Calculated properties

| Crystal | Symmetry | System | Method | Remark | Result |
|---|---|---|---|---|---|
| sinoite (disilicon dinitride oxide) | - | interstitial aluminum (Al<sub>i</sub>) | HSE06 | a lower state may be missing; the guest may have taken a host atom's site; a charge may not be stable; the host's gap may be too narrow; this method missed its lab check | (2-/-) thermodynamic transition level above the valence band edge 5.30 eV; (2-/-) thermodynamic transition level below the conduction band edge 1.30 eV |
| monoclinic hafnium oxide | - | calcium incorporated on the hafnium sublattice adjacent to interstitial copper (Ca<sub>Hf</sub>–Cu<sub>i</sub>), lowest formation energy configuration for each q | r2SCAN | not checked against measurements | (-/0) thermodynamic transition level above the valence band edge 2.29 eV; rate of change with pressure of E<sub>T</sub> − E<sub>V</sub> for the (0/-1) level 8 meV/GPa; ∂(E<sub>CBM</sub> − ε(0/-1))/∂P -3 meV/GPa |
| rutile SnO2 | P42/mnm | Si on Sn's site, net spin 1 μB at charge +1 and 0 μB at charge 0 | HISS | this method missed its lab check | (0/+) thermodynamic transition level above the valence band edge 1.18 eV; (0/+) thermodynamic transition level below the conduction band edge 2.87 eV |
| ZrSiO4 | I41/amd | Li on Zr's site | G0W0@r2SCAN + r2SCAN relaxation energies | the host's gap may be too narrow; the carriers probably lie mostly on the host's atoms; not converged with the cell's size; not checked against measurements | (-/0) thermodynamic transition level above the valence band edge 0.29 eV |
| beta-silicon nitride | - | carbon incorporated on the nitrogen sublattice adjacent to carbon incorporated on the nitrogen sublattice (C<sub>N</sub>–C<sub>N</sub>), lowest formation energy configuration for each q | DD-r2SCAN | the pair may not be bound; its two charges lie on unlike sites or axes; not checked against measurements | (2-/0) thermodynamic transition level above the valence band edge 3.90 eV; rate of change with pressure of E<sub>T</sub> − E<sub>V</sub> for the (0/-2) level 11 meV/GPa; ∂(E<sub>CBM</sub> − ε(0/-2))/∂P 3 meV/GPa |
| GaP (gallium phosphide) | - | rhenium incorporated on the gallium sublattice (Re<sub>Ga</sub>), N↑ − N↓ equivalent to 0 μB at q = 0 and 1 μB at q = -1 | HSE06 | - | (-/0) thermodynamic transition level above the valence band edge 1.81 eV; (-/0) thermodynamic transition level below the conduction band edge 0.45 eV |
| 3C-silicon carbide | F-43m | silver incorporated on the silicon sublattice (Ag<sub>Si</sub>), N↑ − N↓ equivalent to 2 μB at q = -1 and 1 μB at q = -2 | r2SCAN | the spin is unsure; one charge would lose its carrier to a band; this method missed its lab check | (2-/-) thermodynamic transition level above the valence band edge 1.74 eV; (2-/-) thermodynamic transition level below the conduction band edge -0.02 eV |
| zinc-blende GaAs | F-43m | Pt on Ga's site, in its lowest form at each charge | r2SCAN | the spin is unsure | (-/0) thermodynamic transition level above the valence band edge 0.59 eV; rate of change with pressure of E<sub>T</sub> − E<sub>V</sub> for the (0/-1) level -1 meV/GPa; ∂(E<sub>CBM</sub> − ε(0/-1))/∂P 111 meV/GPa |
| 2H-molybdenum disulfide | - | interstitial hydrogen (H<sub>i</sub>), N↑ − N↓ equivalent to 0 μB at q = +1 and 1 μB at q = 0 | DD-r2SCAN | - | (0/+) thermodynamic transition level above the valence band edge 0.85 eV; (0/+) thermodynamic transition level below the conduction band edge 0.52 eV |
| ordered AlSb<sub>0.75</sub>As<sub>0.25</sub> | P-43m | interstitial fluorine (F<sub>i</sub>), alloy with an ordered atomic arrangement | r2SCAN+rVV10 with HSE06 band edges | a lower state may be missing; spin-orbit coupling matters here, and is left out | (-/+) thermodynamic transition level above the valence band edge 0.19 eV; (-/+) thermodynamic transition level below the conduction band edge 1.23 eV |
| zinc blende ZnS | - | barium incorporated on the zinc sublattice (Ba<sub>Zn</sub>) | r2SCAN with HSE06 band edges | a charge may not be stable; the host's gap may be too narrow | (+/2+) thermodynamic transition level above the valence band edge 0.07 eV; (+/2+) thermodynamic transition level below the conduction band edge 3.31 eV |
| alpha-alumina | - | tungsten incorporated on the aluminum sublattice (W<sub>Al</sub>), N↑ − N↓ equivalent to 3 μB at q = 0 and 2 μB at q = -1 | r2SCAN | a lower state was found; this method missed its lab check | (-/0) thermodynamic transition level above the valence band edge 6.36 eV; (-/0) thermodynamic transition level below the conduction band edge 0.79 eV |
| hexagonal lanthanum oxide | - | nitrogen incorporated on the oxygen sublattice (N<sub>O</sub>), N↑ − N↓ equivalent to 1 μB at q = +4 and 2 μB at q = +3, higher-lying local minimum at q = +4 | DD-r2SCAN | may be a broken-symmetry spin state; one charge is never the lowest (negative U); the host itself traps this carrier about as well | (3+/4+) thermodynamic transition level above the valence band edge 0.70 eV; (3+/4+) thermodynamic transition level below the conduction band edge 5.33 eV |
| clausthalite (lead selenide) | - | interstitial sodium (Na<sub>i</sub>) | HSE06 + a hydrogenic model with r2SCAN's band mass | a lower state may be missing; spin-orbit coupling matters here, and is left out; this method missed its lab check | (0/+) thermodynamic transition level above the valence band edge 0.72 eV; (0/+) thermodynamic transition level below the conduction band edge 0.00 eV |
| MgZn3Se4 | P-43m | interstitial Ar, an ordered alloy | r2SCAN with HSE06 band edges | the carriers may be the host's own; a lower state may be missing; the guest may have taken a host atom's site; the host's gap may be too narrow | (0/2+) thermodynamic transition level above the valence band edge 0.69 eV; (0/2+) thermodynamic transition level below the conduction band edge 1.95 eV |
| Si (silicon) | - | substitutional gallium impurity adjacent to a substitutional gallium impurity (Ga<sub>Si</sub>–Ga<sub>Si</sub>), N↑ − N↓ equivalent to 1 μB at q = -1 and 0 μB at q = -2 | r2SCAN | the pair isn't bound at some charges; this method missed its lab check | (2-/-) thermodynamic transition level above the valence band edge 0.67 eV; (2-/-) thermodynamic transition level below the conduction band edge 0.10 eV |
| cristobalite-like germanium diselenide | I-42d | ruthenium incorporated on the germanium sublattice (Ru<sub>Ge</sub>) | HSE06 | less sure for a partly filled d or f shell; the host's gap may be too narrow | (0/+) thermodynamic transition level above the valence band edge 0.54 eV; (0/+) thermodynamic transition level below the conduction band edge 1.91 eV |
| rutile (titanium dioxide) | - | rhenium incorporated on the titanium sublattice (Re<sub>Ti</sub>) | r2SCAN with HSE06 band edges | spin-orbit coupling matters here, and is left out; a charge may not be stable; less sure for a partly filled d or f shell; the host's gap is unsure | (-/0) thermodynamic transition level above the valence band edge 2.90 eV; (-/0) thermodynamic transition level below the conduction band edge 0.47 eV |
| wurtzite GaN | P63mc | Zn on Ga's site next to a vacancy of N, in its lowest form at each charge | r2SCAN | its two charges lie on unlike sites or axes; not checked against measurements | (0/2+) thermodynamic transition level above the valence band edge 0.34 eV; rate of change with pressure of E<sub>T</sub> − E<sub>V</sub> for the (+2/0) level -39 meV/GPa; ∂(E<sub>CBM</sub> − ε(+2/0))/∂P 74 meV/GPa |
| ordered Hf<sub>0.5</sub>Zr<sub>0.5</sub>O<sub>2</sub> | Pc | oxygen divacancy (v<sub>O</sub>–v<sub>O</sub>), two O sites: 2 Hf + 1 Zr at d̄ = 2.11 Å, and 2 Hf + 2 Zr at d̄ = 2.19 Å, M = 0 μB (q = -2), 1 μB (q = -3) | HSE06 | one charge is never the lowest (negative U) | (3-/2-) thermodynamic transition level above the valence band edge 5.36 eV; (3-/2-) thermodynamic transition level below the conduction band edge 0.26 eV |
| sulfur ad-atom on a free-standing InSe sheet one layer thick | - | - | dielectric-dependent range-separated hybrid r2SCAN | the defect holds the carrier little better than the perfect sheet does; the same atoms are lower as another defect; a charge is only barely stable; such values missed their lab check | (0/+) thermodynamic transition level above the valence band edge 0.30 eV; (0/+) thermodynamic transition level below the conduction band edge 2.88 eV; (+1/0) charge transition level relative to the vacuum level -6.65 eV |
| molybdenum interstitial in amorphous MgAl<sub>2</sub>O<sub>4</sub> | - | ensemble mean over amorphous models, lowest-energy site in each | DD-PBE0 on r2SCAN geometries | not checked against measurements; a learned potential made the glass | (3+/4+) thermodynamic transition level above the valence band edge 3.19 eV; (2+/3+) thermodynamic transition level above the valence band edge 4.36 eV; (+/2+) thermodynamic transition level above the valence band edge 4.67 eV; (0/+) thermodynamic transition level above the valence band edge 5.61 eV |
| lone Pt adatom on free-standing Cairo-pentagonal monolayer PdSe<sub>2</sub> | - | - | dielectric-dependent range-separated hybrid r2SCAN | such values missed their lab check | (2-/-) thermodynamic transition level above the valence band edge 2.97 eV; (2-/-) thermodynamic transition level below the conduction band edge -0.17 eV; (-1/-2) charge transition level relative to the vacuum level -3.33 eV |
| CaF<sub>2</sub> (calcium fluoride) | Fm-3m | sodium incorporated on the calcium sublattice adjacent to a native fluorine interstitial (Na<sub>Ca</sub>–F<sub>i</sub>), lowest formation energy configuration for each q | DD-r2SCAN | not checked against measurements | (0/+) thermodynamic transition level above the valence band edge 2.78 eV; rate of change with pressure of E<sub>T</sub> − E<sub>V</sub> for the (+1/0) level -17 meV/GPa; ∂(E<sub>CBM</sub> − ε(+1/0))/∂P 88 meV/GPa |
| beta-gallium oxide | C2/m | zirconium incorporated on the gallium sublattice adjacent to a gallium vacancy defect (Zr<sub>Ga</sub>–v<sub>Ga</sub>), Ga sites: CN = 4 to O, d<sub>avg</sub> = 1.84 Å, and CN = 4 to O, d<sub>avg</sub> = 1.84 Å, M = 1 μB (q = +1), 2 μB (q = 0), metastable at q = +1 | HSE06 | it has rearranged away from the named sites; one charge is never the lowest (negative U); may be a broken-symmetry spin state; its two charges lie on unlike sites | (0/+) thermodynamic transition level above the valence band edge 0.36 eV; (0/+) thermodynamic transition level below the conduction band edge 3.85 eV |
| B4C | Cm | interstitial Pt | r2SCAN with HSE06 band edges | a lower state may be missing; spin-orbit coupling matters here, and is left out; less sure for a partly filled d or f shell; an unsure finite-size correction; the host's gap may be too narrow | (+/2+) thermodynamic transition level above the valence band edge 0.55 eV; (+/2+) thermodynamic transition level below the conduction band edge 3.24 eV |
| cobalt adatom on free-standing single-layer 1T-SnS<sub>2</sub> | - | - | r2SCAN+rVV10+SOC | at one charge the adatom has sunk in, nearly as a split interstitial; such values missed their lab check | (+/2+) thermodynamic transition level above the valence band edge -0.50 eV; (+/2+) thermodynamic transition level below the conduction band edge 2.46 eV; (+2/+1) charge transition level relative to the vacuum level -7.61 eV |
| wurtzite beryllium oxide | - | beryllium vacancy defect (v<sub>Be</sub>), N↑ − N↓ equivalent to 3 μB at q = +1 and 2 μB at q = 0 | HSE06 | - | (0/+) thermodynamic transition level above the valence band edge 1.19 eV; (0/+) thermodynamic transition level below the conduction band edge 8.37 eV |
| Ti on S's site in free-standing monolayer 1T-HfS2 | - | - | rev-vdW-DF2 | its spin or shape changed in this method; such values missed their lab check | (2-/-) thermodynamic transition level above the valence band edge 1.79 eV; (2-/-) thermodynamic transition level below the conduction band edge -0.57 eV; (-1/-2) charge transition level relative to the vacuum level -4.73 eV |
| molybdenum interstitial in amorphous ZrO<sub>2</sub> | - | ensemble mean over amorphous models, lowest-energy site in each | HSE06 on r2SCAN geometries | not checked against measurements; a learned potential made the glass | (4+/5+) thermodynamic transition level above the valence band edge 2.46 eV; (3+/4+) thermodynamic transition level above the valence band edge 2.81 eV |
| Si2CN4 | Aea2 | interstitial Ru | HSE06 | a lower state may be missing; less sure for a partly filled d or f shell; a charge may not be stable; the host's gap may be too narrow; this method missed its lab check | (-/0) thermodynamic transition level above the valence band edge 3.82 eV; (-/0) thermodynamic transition level below the conduction band edge 1.96 eV; (2-/-) thermodynamic transition level above the valence band edge 3.92 eV; (2-/-) thermodynamic transition level below the conduction band edge 1.86 eV |
| yttrium interstitial in amorphous AlN | - | ensemble mean over amorphous models, lowest-energy site in each | DD-PBE0 on r2SCAN geometries | not checked against measurements; a learned potential made the glass; a charge between them is left out, as it didn't stay on the guest | (+/3+) thermodynamic transition level above the valence band edge 1.92 eV |